r2SCAN ΔSCF run on cubic ZnS, S(Zn), charge 0, atom: S with 3 S at 2.23 to 2.57 Å, part of the defect (remark: such values missed their lab check, which had only other elements) finished: core-level S 2p binding-energy shift (relative to the perfect crystal) = 1.11 eV, initial-state part of the S 2p shift (relative to the perfect crystal) = 1.41 eV, final-state (screening) part of the S 2p shift (relative to the perfect crystal) = -0.30 eV